crystal; space group; functional; volume [Å³/atom]
Cd5 Mg1 Se6; C222; hybrid DFT (HSE06); 28.5